Simulation summary

Task: estimate the r2SCAN+rVV10 result for Br8 Cd1 In6 (R-3).
Answer: average Bader charge of Cd 1.07 e, average Bader charge of In 0.72 e and average Bader charge of Br -0.67 e

Task: estimate the r²SCAN result for iron tetraboride (Immm).
Answer: average Bader charge of Fe 0.53 e and average Bader charge of B -0.13 e

Task: estimate the r²SCAN result for Al7 Au1 Ca2 (P4mm).
Answer: average Bader charge of Ca 1.38 e, average Bader charge of Au -3.03 e and average Bader charge of Al 0.04 e

Q: What does r²SCAN give for O1 Pb2 Ti6 (P-3m1)?
A: The average Bader charge of Ti is 0.79 e, the average Bader charge of Pb is -1.60 e and the average Bader charge of O is -1.52 e.